vdW-DF2 gives tetragonal Co4Ni4As3P (No. 107) a ΔH_mix relative to CoNiP (P4/nmm) and CoNiAs (P4/nmm) of 6.085 meV/atom.